DFT results

Task: estimate the DFT-PBEsol result for NbMo2Ru9 intermetallic (P-3m1).
Answer: calculated band gap 0.00 eV

Q: What does r2SCAN+SOC give for platinum gallium germanide (PtGaGe) (F-43m)?
A: The calculated band gap is 0.00 eV.